Simulation summary

Crystal & Space group & Case & Method & Remark & Result \\
\hline
Fr3IrF6 & Fm-3m & neutral F vacancy, 30-atom cell & r2SCAN+D3(BJ) & - & net spin moment of the cell 1 μB \\
rhombohedral Al$_{3}$Ni$_{2}$CoRu$_{2}$ & R3m & (11$\bar{2}$0)-oriented surface, 4.1-Å-thick slab & PBEsol & - & surface energy 2.3 J/m2 \\
SrPdTe & P-6m2 & (11-20) surface, 6.9 Å film & sX-LDA & - & calculated smallest direct gap 0.955 eV \\
trigonal ZrHf$_{2}$S$_{4}$Te$_{2}$ & P3m1 & neutral antisite Hf on the Zr sublattice (Hf$_\text{Zr}$), pure-element reservoirs, 36-atom supercell & PET-OMAD-S (machine-learned potential) & doubtful: it includes the strain energy of another functional's geometry & formation energy 0.1 eV \\
scheelite-type UGeO$_{4}$ & - & - & HISS & doubtful & calculated band gap 0.0 eV \\
FeAl & Pm-3m & Pt substituting for Fe, 25% Pt & LDA & doubtful: the result may owe much to the strain of another method's geometry & density of states within about 0.4 eV of the Fermi level 0.979 states/eV per atom; spin polarisation near the Fermi level -33.23 %; net spin moment of the cell 1.105 μB; largest spin moment on one atom 0.404 μB \\
monoclinic ZrY$_{2}$CaAs$_{4}$ & P2/m & Na dopant on a Ca site (Na$_\text{Ca}$), sublattice concentration 1/4 & r2SCAN & - & lattice constant a 6.981 Å; lattice constant b 4.052 Å; lattice constant c 7.083 Å; mean distance from the doped site to its 6 nearest neighbours 2.894 Å; change in volume per atom -0.178 % \\
orthorhombic Ni$_{4}$PdFe$_{3}$ & Pmma & neutral Fe vacancy defect (Vac$_\text{Fe}$) (site 2 of 3), supercell of 32 atoms & WC & - & density of states within about 0.4 eV of the Fermi level 0.892 states/eV per atom; spin polarisation near the Fermi level -54.51 %; net spin moment of the cell 42.07 μB; largest spin moment on one atom 2.945 μB \\
orthorhombic K$_{2}$Cs$_{2}$TeSe & Imma & - & WC & doubtful: it includes the strain energy of another functional's geometry & energy of mixing from CsKSe and CsKTe in the P4/nmm structure 8.526 meV/atom \\
monoclinic Cu$_{2}$GeTe$_{3}$ (copper germanium telluride) & Cm & Re dopant on a Ge site (Re$_\text{Ge}$), sublattice concentration 1/5 & PBEsol & - & density of states within about 0.4 eV of the Fermi level 0.266 states/eV per atom \\
Sb2SSeTe & P1 & - & HSEsol & - & calculated widest gap near the Fermi level 0.384 eV; calculated gap between filled and empty levels 0.384 eV \\
Y4CSb2 & Fmmm & - & mBEEF & - & density of states within about 0.4 eV of the Fermi level 0.696 states/eV per atom \\
Sc4AgZn & P4/mmm & Al substituting for Zn, 1 in 4 & HSE06 & - & substitution energy -0.3 eV \\
orthorhombic IrW$_{3}$Ta$_{4}$ & Pmmm & Zr dopant on a Ta site (Zr$_\text{Ta}$) (next to 2 Ir and 6 W), sublattice concentration 1/16 & r2SCAN+SOC & - & density of states within about 0.4 eV of the Fermi level 0.502 states/eV per atom \\
cubic WV$_{4}$Zr & F$\bar{4}$3m & neutral antisite Zr on the W sublattice (Zr$_\text{W}$), supercell of 24 atoms & revTPSS & - & density of states within about 0.4 eV of the Fermi level 1.360 states/eV per atom \\
MgSnCoF6 & P312 & - & r2SCAN & - & formation energy -2.8 eV/atom \\